DFT results

cubic PdMg (space group Pm-3m), at the lattice parameters of MgAu
functional: PET-MAD-S 1.6 (machine-learned potential)
remark: without LO-TO splitting
highest-frequency Γ mode without LO–TO splitting: 187 cm-1

tetragonal B12PbSn (space group P4/mmm)
functional: MACE-MPA-0 (machine-learned potential)
volume per atom: 10.4 Å3/atom